DFT results

- tetragonal MoNi (#123), ε_biax = +0.8% in the (001) plane: r2SCAN DOS near E_F (about ±0.2 eV) 0.978 states/eV per atom, average electron speed at the Fermi level 4.055 10⁵ m/s, elastic strain energy 1.328 meV atom⁻¹, half-trace of the in-plane stress tensor (compression negative) 2.652 GPa
- tetragonal NaTi₂CAs (#99), uniaxial strain ε = -2.4% along [100]: PBEsol (remark: doubtful) DOS near E_F (about ±0.2 eV) 0.473 states/eV per atom
- hexagonal InAl₃C₃ (#187), +1% [0001] uniaxial strain, lateral dimensions fixed: r2SCAN DOS near E_F (about ±0.2 eV) 0.223 states/eV per atom
- rhombohedral SnTe (#166), in the GeTe lattice: LDA (remark: doubtful) DOS near E_F (about ±0.2 eV) 0.131 states/eV per atom
- tetragonal Ta₂Nb₂CN₃ (#139), external pressure of 2.5 GPa: r2SCAN DOS near E_F (about ±0.2 eV) 0.446 states/eV per atom
- monoclinic Ti₃PtSi₄ (#6): LAK DOS near E_F (about ±0.2 eV) 0.550 states/eV per atom
- rhombohedral TlNdTe₂ (#166), in the CsNdTe₂ lattice: WC DOS near E_F (about ±0.2 eV) 4.072 states/eV per atom, average electron speed at the Fermi level 0.285 10⁵ m/s, spin polarization ratio near the Fermi energy 99.60 %, maximum local spin moment 3.241 μ_B
- monoclinic SnMoSe₄ (#10): SCAN DOS near E_F (about ±0.2 eV) 0.513 states/eV per atom
- trigonal PdTe₂ (#164), ε_biax = -1% in the (0001) plane: WC DOS near E_F (about ±0.2 eV) 0.480 states/eV per atom
- rhombohedral Li₄AgInSn₂ (#166): PBE+D3(BJ) DOS near E_F (about ±0.2 eV) 0.313 states/eV per atom
- monoclinic CrTi₂VC₄ (#12), ε_biax = -1.6% in the (100) plane: PBEsol DOS near E_F (about ±0.2 eV) 0.418 states/eV per atom, elastic strain energy 9.262 meV atom⁻¹, half-trace of the in-plane stress tensor (compression negative) -10.50 GPa
- HfZrNiP (P21/m): PBEsol DOS near E_F (about ±0.2 eV) 0.724 states/eV per atom